Computed values

TaMoIr10 in C2/m; HSE06; average DOS within approximately ±0.4 eV of the Fermi level 0.465 states/eV per atom; enthalpy of mixing ΔH$_{mix}$ from the Cmmm end members MoIr$_{5}$ and TaIr$_{5}$ 0.069 meV per atom
beta-Nb$_{2}$C; r2SCAN; average DOS within approximately ±0.4 eV of the Fermi level 0.451 states/eV per atom; maximum zone-centre vibrational frequency of the computational cell 641.0 cm^-1
TiSi$_{5}$Mo$_{2}$Ru$_{4}$ in I4/mmm; r2SCAN+SOC; average DOS within approximately ±0.4 eV of the Fermi level 0.478 states/eV per atom
Si$_{2}$GeC in C2/m; GFN1-xTB (tight binding); average DOS within approximately ±0.4 eV of the Fermi level 0.113 states/eV per atom; maximum zone-centre vibrational frequency of the computational cell 649.2 cm^-1; enthalpy of mixing ΔH$_{mix}$ from the C2/m end members SiGe and SiC 89.08 meV per atom